Calculated properties

YRbSe2 (R-3m, #166)
functional: HSE
calculated E_gap: 2.8 eV